Simulation summary

With PBEsol, we obtain for Fr2Rb6TeSe3 (space group Fmm2, orthorhombic) an electron effective mass m* of 0.29 m0.